First-principles data

Task: estimate the r2SCAN result for an O atom (bonded to 4 In; 3.57 Å from the defect) at interstitial H (charge +1; as a hydroxyl; nearest metals In at 2.6 Å, In at 2.8 Å, In at 2.9 Å, In at 2.9 Å and In at 3.1 Å) in amorphous oxide of In and Zn in the atomic ratio 5:1 (remark: not checked against measurements; a learned potential made the glass; without the cell's charged background, about 0.2 eV higher per unit of positive charge; with the core hole its sign may differ).
Answer: initial-state oxygen 1s core-electron binding energy minus its mean value in the film without defects 0.18 eV and initial-state O 1s core-level binding energy shift relative to the same atom in the defect-free structure 0.04 eV

Q: What does r2SCAN give for an O atom (bonded to 1 In and 3 Ga; to 1 In and 2 Ga without the defect; 3.67 Å from the defect) at an O vacancy holding one H (charge -1; as H on metal; the missing O was bonded to 1 In, 2 Ga and 1 Zn; nearest metals Ga at 1.6 Å, Ga at 1.8 Å, Zn at 2.5 Å, In at 2.8 Å and Ga at 3.3 Å) in a-In–Ga–Zn–O with cation ratio In:Ga:Zn = 2:3:1 (remark: not checked against measurements; a learned potential made the glass; metals trap two of the electrons, and in HSE06 such forms are almost never as stable as charge +1; without the cell's charged background, about 0.2 eV higher per unit of positive charge; with the core hole its sign may differ)?
A: The initial-state oxygen 1s core-electron binding energy minus its mean value in the film without defects is 0.48 eV and the initial-state O 1s core-level binding energy shift relative to the same atom in the defect-free structure is 0.73 eV.

Q: What does r2SCAN give for an O atom (bonded to 2 In and 1 Ga; 3.75 Å from the defect) at an O vacancy with one H 4.3 Å away (charge -1; as H on metal; the missing O was bonded to 2 In and 2 Zn; the metals nearest to the vacant site are In at 1.7 Å, Zn at 1.9 Å, Zn at 2.0 Å, Zn at 2.6 Å and Zn at 3.3 Å) in amorphous In-Ga-Zn oxide (In:Ga:Zn = 1:1:2) (remark: not checked against measurements; a learned potential made the glass; it may ionize in a larger cell; metals trap two of the electrons, and in HSE06 such forms are almost never as stable as charge +1; includes a lasting rearrangement of the glass; without the cell's charged background, about 0.2 eV higher per unit of positive charge; with the core hole its sign may differ)?
A: The initial-state oxygen 1s core-electron binding energy minus its mean value in the film without defects is -0.31 eV and the initial-state O 1s core-level binding energy shift relative to the same atom in the defect-free structure is -0.05 eV.

Task: estimate the r2SCAN result for an O atom (bonded to 2 In and 2 Ga; 2.48 Å from the defect) at an O vacancy holding one H (charge +1; as H on metal; the missing O was bonded to 3 In and 1 Ga; nearest metals In at 2.1 Å, In at 2.3 Å, In at 2.3 Å, Ga at 2.4 Å and Ga at 3.7 Å) in amorphous In-Ga-Zn oxide (In:Ga:Zn = 3:2:1) (remark: not checked against measurements; a learned potential made the glass; without the cell's charged background, about 0.2 eV higher per unit of positive charge; with the core hole its sign may differ).
Answer: initial-state oxygen 1s core-electron binding energy minus its mean value in the film without defects 0.75 eV and initial-state O 1s core-level binding energy shift relative to the same atom in the defect-free structure 0.42 eV

Task: estimate the r2SCAN result for an O atom (bonded to 2 In and 1 Ga; to 3 In and 1 Ga without the defect; 2.98 Å from the defect) at interstitial H (charge -1; as a hydroxyl; nearest metals In at 2.8 Å, In at 2.8 Å, In at 3.0 Å, In at 3.0 Å and In at 3.2 Å) in amorphous oxide of In and Ga in the atomic ratio 2:1 (remark: not checked against measurements; a learned potential made the glass; metals trap two of the electrons, and in HSE06 such forms are almost never as stable as charge +1; includes a lasting rearrangement of the glass; without the cell's charged background, about 0.2 eV higher per unit of positive charge; with the core hole its sign may differ).
Answer: initial-state oxygen 1s core-electron binding energy minus its mean value in the film without defects -0.19 eV and initial-state O 1s core-level binding energy shift relative to the same atom in the defect-free structure -0.78 eV

Q: What does r2SCAN give for an O atom (bonded to 2 Ga and 1 Zn; 2.31 Å from the defect) at an O vacancy holding two H (charge 0; as two H on metals; the missing O was bonded to 3 Ga; nearest metals Ga at 1.7 Å, Ga at 1.9 Å, Ga at 2.0 Å, Ga at 3.2 Å and Zn at 3.2 Å) in amorphous oxide of Ga and Zn in the atomic ratio 5:1 (remark: not checked against measurements; a learned potential made the glass; includes a lasting rearrangement of the glass; with the core hole its sign may differ)?
A: The initial-state oxygen 1s core-electron binding energy minus its mean value in the film without defects is 0.18 eV and the initial-state O 1s core-level binding energy shift relative to the same atom in the defect-free structure is -0.27 eV.

Task: estimate the r2SCAN result for an O atom (bonded to 2 In and 3 Zn; to 2 In and 2 Zn without the defect; 2.53 Å from the defect) at interstitial H (charge -1; as H on metal; nearest metals Zn at 1.6 Å, Zn at 1.9 Å, In at 2.2 Å, Zn at 3.0 Å and In at 3.4 Å) in amorphous oxide of In and Zn in the atomic ratio 1:2 (remark: not checked against measurements; a learned potential made the glass; usually not the lowest form at this charge; without the cell's charged background, about 0.2 eV higher per unit of positive charge; with the core hole its sign may differ).
Answer: initial-state oxygen 1s core-electron binding energy minus its mean value in the film without defects 0.02 eV and initial-state O 1s core-level binding energy shift relative to the same atom in the defect-free structure -0.03 eV

Task: estimate the r2SCAN result for an O atom (bonded to 2 In and 1 Ga; 2.99 Å from the defect) at an O vacancy holding two H (charge 0; as two H on metals; the missing O was bonded to 2 In and 1 Ga; nearest metals Ga at 1.9 Å, Ga at 2.7 Å, In at 2.9 Å, Ga at 3.2 Å and In at 3.3 Å) in amorphous oxide of In and Ga in the atomic ratio 1:2 (remark: not checked against measurements; a learned potential made the glass; with the core hole its sign may differ).
Answer: initial-state oxygen 1s core-electron binding energy minus its mean value in the film without defects -0.15 eV and initial-state O 1s core-level binding energy shift relative to the same atom in the defect-free structure -0.03 eV

Q: What does r2SCAN give for an O atom (bonded to 1 In and 2 Ga; 3.69 Å from the defect) at an O vacancy holding one H (charge -1; as H on metal; the missing O was bonded to 1 In and 2 Ga; nearest metals Ga at 1.8 Å, Ga at 2.0 Å, In at 2.5 Å, Zn at 3.3 Å and Ga at 3.4 Å) in amorphous In-Ga-Zn oxide (In:Ga:Zn = 1:4:1) (remark: not checked against measurements; a learned potential made the glass; it may ionize in a larger cell; metals trap two of the electrons, and in HSE06 such forms are almost never as stable as charge +1; without the cell's charged background, about 0.2 eV higher per unit of positive charge; with the core hole its sign may differ)?
A: The initial-state oxygen 1s core-electron binding energy minus its mean value in the film without defects is -0.17 eV and the initial-state O 1s core-level binding energy shift relative to the same atom in the defect-free structure is 0.06 eV.

Q: What does r2SCAN give for an O atom (bonded to 3 Ga; 3.50 Å from the defect) at an O vacancy (charge +2; the missing O was bonded to 3 Ga; nearest metals Ga at 1.8 Å, Ga at 2.1 Å, Ga at 2.4 Å, Ga at 2.8 Å and Ga at 3.3 Å) in glassy Ga₂O₃ (remark: not checked against measurements; a learned potential made the glass; the structure isn't a minimum in HSE06; includes a lasting rearrangement of the glass; without the cell's charged background, about 0.2 eV higher per unit of positive charge; with the core hole its sign may differ)?
A: The initial-state oxygen 1s core-electron binding energy minus its mean value in the film without defects is 0.02 eV and the initial-state O 1s core-level binding energy shift relative to the same atom in the defect-free structure is 0.02 eV.

Q: What does r2SCAN give for an O atom (neighbours In at 2.05 Å (which has 4 O), In at 2.11 Å (5 O), In at 2.23 Å (5 O); 2.37 Å from the defect) at an O vacancy holding one H (charge -1; as H on metal; the missing O was bonded to 4 In; nearest metals In at 1.7 Å, In at 1.9 Å, In at 2.6 Å, In at 2.6 Å and In at 4.0 Å) in amorphous In-Ga-Zn oxide (In:Ga:Zn = 10:1:1) (remark: not checked against measurements; a learned potential made the glass; it may ionize in a larger cell; metals trap two of the electrons, and in HSE06 such forms are almost never as stable as charge +1; without the cell's charged background, about 0.2 eV higher per unit of positive charge; with the core hole its sign may differ)?
A: The initial-state oxygen 1s core-electron binding energy minus its mean value in the film without defects is 0.15 eV and the initial-state O 1s core-level binding energy shift relative to the same atom in the defect-free structure is -0.44 eV.

Q: What does r2SCAN give for an O atom (bonded to 4 Zn; 3.11 Å from the defect) at an O vacancy (charge +2; the missing O was bonded to 4 Zn; nearest metals Zn at 2.0 Å, Zn at 2.2 Å, Zn at 2.6 Å, Zn at 2.9 Å and Zn at 3.3 Å) in amorphous oxide of Ga and Zn in the atomic ratio 1:5 (remark: not checked against measurements; a learned potential made the glass; without the cell's charged background, about 0.2 eV higher per unit of positive charge; with the core hole its sign may differ)?
A: The initial-state oxygen 1s core-electron binding energy minus its mean value in the film without defects is 0.44 eV and the initial-state O 1s core-level binding energy shift relative to the same atom in the defect-free structure is 0.46 eV.

Q: What does r2SCAN give for an O atom (bonded to 3 In and 1 Zn; 3.50 Å from the defect) at an O vacancy holding two H (charge +2; as one H on metal and a hydroxyl; the missing O was bonded to 3 In and 1 Zn; nearest metals Zn at 1.8 Å, In at 2.2 Å, In at 2.3 Å, In at 2.8 Å and In at 3.0 Å) in amorphous oxide of In and Zn in the atomic ratio 1:1 (remark: not checked against measurements; a learned potential made the glass; without the cell's charged background, about 0.2 eV higher per unit of positive charge; with the core hole its sign may differ)?
A: The initial-state oxygen 1s core-electron binding energy minus its mean value in the film without defects is 0.19 eV and the initial-state O 1s core-level binding energy shift relative to the same atom in the defect-free structure is -0.02 eV.

Task: estimate the r2SCAN result for an O atom (of a hydroxyl; neighbours Zn at 1.93 Å (which has 4 O), Ga at 1.94 Å (6 O); H at 0.973 Å; 0.97 Å from the defect) at interstitial H (charge -1; as a hydroxyl; nearest metals Zn at 2.3 Å, Ga at 2.4 Å, Zn at 2.9 Å, Ga at 2.9 Å and Ga at 3.1 Å) in amorphous oxide of Ga and Zn in the atomic ratio 2:1 (remark: not checked against measurements; a learned potential made the glass; metals trap two of the electrons; includes a lasting rearrangement of the glass; without the cell's charged background, about 0.2 eV higher per unit of positive charge; with the core hole its sign may differ).
Answer: initial-state oxygen 1s core-electron binding energy minus its mean value in the film without defects 0.04 eV and initial-state O 1s core-level binding energy shift relative to the same atom in the defect-free structure 0.74 eV

Q: What does r2SCAN give for an O atom (bonded to 1 Ga and 3 Zn; 3.99 Å from the defect) at an O vacancy with one H 2.6 Å away (charge -1; as H on metal; the missing O was bonded to 4 Zn; the metals nearest to the vacant site are Zn at 1.5 Å, Zn at 1.6 Å, Zn at 1.8 Å, Zn at 2.1 Å and Zn at 3.5 Å) in amorphous Ga-Zn oxide (Ga:Zn = 1:2) (remark: not checked against measurements; a learned potential made the glass; metals trap two of the electrons, and in HSE06 such forms are almost never as stable as charge +1; without the cell's charged background, about 0.2 eV higher per unit of positive charge; with the core hole its sign may differ)?
A: The initial-state oxygen 1s core-electron binding energy minus its mean value in the film without defects is -0.40 eV and the initial-state O 1s core-level binding energy shift relative to the same atom in the defect-free structure is 0.13 eV.

Task: estimate the r2SCAN result for an O atom (bonded to 3 Ga; 3.65 Å from the defect) at an O vacancy (charge +2; the missing O was bonded to 1 In and 2 Ga; nearest metals Ga at 2.1 Å, Ga at 2.3 Å, In at 2.4 Å, Ga at 3.1 Å and Ga at 3.2 Å) in amorphous oxide of In and Ga in the atomic ratio 1:5 (remark: not checked against measurements; a learned potential made the glass; includes a lasting rearrangement of the glass; without the cell's charged background, about 0.2 eV higher per unit of positive charge; with the core hole its sign may differ).
Answer: initial-state oxygen 1s core-electron binding energy minus its mean value in the film without defects 0.67 eV and initial-state O 1s core-level binding energy shift relative to the same atom in the defect-free structure 0.04 eV

Task: estimate the r2SCAN result for an O atom (bonded to 1 In, 2 Ga and 1 Zn; 2.49 Å from the defect) at an O vacancy holding one H (charge -1; as H on metal; the missing O was bonded to 1 In, 1 Ga and 2 Zn; nearest metals Zn at 1.3 Å, Ga at 1.9 Å, Zn at 1.9 Å, In at 2.6 Å and Ga at 3.2 Å) in non-crystalline InGaZnO₄ formed by cooling at 3 kelvin per picosecond (remark: not checked against measurements; a learned potential made the glass; it may ionize in a larger cell; metals trap two of the electrons, and in HSE06 such forms are almost never as stable as charge +1; without the cell's charged background, about 0.2 eV higher per unit of positive charge; with the core hole its sign may differ).
Answer: initial-state oxygen 1s core-electron binding energy minus its mean value in the film without defects 0.12 eV and initial-state O 1s core-level binding energy shift relative to the same atom in the defect-free structure -0.01 eV

Q: What does r2SCAN give for an O atom (bonded to 1 In and 3 Zn; 3.43 Å from the defect) at an O vacancy holding one H (charge +1; as H on metal; the missing O was bonded to 3 In and 1 Zn; nearest metals In at 2.1 Å, Zn at 2.4 Å, In at 2.6 Å, In at 2.7 Å and In at 3.0 Å) in amorphous oxide of In and Zn in the atomic ratio 2:1 (remark: not checked against measurements; a learned potential made the glass; includes a lasting rearrangement of the glass; without the cell's charged background, about 0.2 eV higher per unit of positive charge; with the core hole its sign may differ)?
A: The initial-state oxygen 1s core-electron binding energy minus its mean value in the film without defects is 0.17 eV and the initial-state O 1s core-level binding energy shift relative to the same atom in the defect-free structure is 0.16 eV.

Q: What does r2SCAN give for an O atom (bonded to 1 In, 1 Ga and 2 Zn; 3.47 Å from the defect) (the lower in shift of 2 such) at an O vacancy with one H 3.6 Å away (charge -1; as H on metal; the missing O was bonded to 4 Zn; the metals nearest to the vacant site are Zn at 1.6 Å, In at 1.6 Å, Zn at 1.9 Å, Zn at 3.3 Å and Zn at 3.5 Å) in amorphous In-Ga-Zn oxide (In:Ga:Zn = 1:3:6) (remark: not checked against measurements; a learned potential made the glass; metals trap two of the electrons, and in HSE06 such forms are almost never as stable as charge +1; without the cell's charged background, about 0.2 eV higher per unit of positive charge; with the core hole its sign may differ)?
A: The initial-state oxygen 1s core-electron binding energy minus its mean value in the film without defects is 0.23 eV and the initial-state O 1s core-level binding energy shift relative to the same atom in the defect-free structure is 0.12 eV.

Q: What does r2SCAN give for an O atom (bonded to 1 Ga and 2 Zn; to 2 Ga and 1 Zn without the defect; 3.69 Å from the defect) at interstitial H (charge -1; as a hydroxyl; nearest metals Ga at 2.4 Å, Zn at 2.5 Å, Zn at 2.5 Å, Ga at 2.8 Å and Ga at 3.0 Å) in amorphous oxide of Ga and Zn in the atomic ratio 1:1 (remark: not checked against measurements; a learned potential made the glass; metals trap two of the electrons; without the cell's charged background, about 0.2 eV higher per unit of positive charge; with the core hole its sign may differ)?
A: The initial-state oxygen 1s core-electron binding energy minus its mean value in the film without defects is -0.58 eV and the initial-state O 1s core-level binding energy shift relative to the same atom in the defect-free structure is -0.26 eV.

Q: What does r2SCAN give for an O atom (bonded to 1 In, 1 Ga and 1 Zn; 2.47 Å from the defect) at an O vacancy with one H 2.9 Å away (charge -1; as H on metal; the missing O was bonded to 2 In, 1 Ga and 1 Zn; the metals nearest to the vacant site are Ga at 1.6 Å, In at 1.9 Å, Zn at 2.3 Å, In at 2.3 Å and Zn at 3.0 Å) in a-In–Ga–Zn–O with cation ratio In:Ga:Zn = 2:1:1 (remark: not checked against measurements; a learned potential made the glass; it may ionize in a larger cell; metals trap two of the electrons, and in HSE06 such forms are almost never as stable as charge +1; without the cell's charged background, about 0.2 eV higher per unit of positive charge; with the core hole its sign may differ)?
A: The initial-state oxygen 1s core-electron binding energy minus its mean value in the film without defects is -0.04 eV and the initial-state O 1s core-level binding energy shift relative to the same atom in the defect-free structure is -0.17 eV.

Q: What does r2SCAN give for an O atom (bonded to 1 In and 3 Zn; 2.97 Å from the defect) at an O vacancy with one H 4.0 Å away (charge -1; as H on metal; the missing O was bonded to 4 Zn; the metals nearest to the vacant site are In at 1.9 Å, Zn at 2.0 Å, Zn at 2.0 Å, Zn at 2.0 Å and In at 3.2 Å) in amorphous oxide of In and Zn in the atomic ratio 1:5 (remark: not checked against measurements; a learned potential made the glass; it may ionize in a larger cell; metals trap two of the electrons, and in HSE06 such forms are almost never as stable as charge +1; without the cell's charged background, about 0.2 eV higher per unit of positive charge; with the core hole its sign may differ)?
A: The initial-state oxygen 1s core-electron binding energy minus its mean value in the film without defects is 0.29 eV and the initial-state O 1s core-level binding energy shift relative to the same atom in the defect-free structure is 0.01 eV.

Q: What does r2SCAN give for an O atom (bonded to 2 In and 1 Ga; 3.70 Å from the defect) at an O vacancy holding one H (charge +1; as H on metal; the missing O was bonded to 1 Ga and 3 Zn; nearest metals Zn at 2.0 Å, Zn at 2.2 Å, Ga at 2.3 Å, Zn at 2.7 Å and Zn at 3.3 Å) in a-In–Ga–Zn–O with cation ratio In:Ga:Zn = 2:1:2 (remark: not checked against measurements; a learned potential made the glass; without the cell's charged background, about 0.2 eV higher per unit of positive charge; with the core hole its sign may differ)?
A: The initial-state oxygen 1s core-electron binding energy minus its mean value in the film without defects is 0.11 eV and the initial-state O 1s core-level binding energy shift relative to the same atom in the defect-free structure is 0.04 eV.

Task: estimate the r2SCAN result for an O atom (bonded to 3 In and 1 Zn; 2.56 Å from the defect) at an O vacancy with one H 2.2 Å away (charge -1; as H on metal; the missing O was bonded to 4 In; the metals nearest to the vacant site are In at 1.8 Å, In at 2.0 Å, In at 2.4 Å, In at 2.6 Å and In at 3.7 Å) in a-In–Ga–Zn–O with cation ratio In:Ga:Zn = 3:1:1 (remark: not checked against measurements; a learned potential made the glass; it may ionize in a larger cell; metals trap two of the electrons, and in HSE06 such forms are almost never as stable as charge +1; without the cell's charged background, about 0.2 eV higher per unit of positive charge; with the core hole its sign may differ).
Answer: initial-state oxygen 1s core-electron binding energy minus its mean value in the film without defects 0.14 eV and initial-state O 1s core-level binding energy shift relative to the same atom in the defect-free structure 0.21 eV